Simulation summary

At the MGGAC level, RbKS(001) surface (Pnma) (9.4 Å film) shows an electron affinity (EA) of 0.48 eV.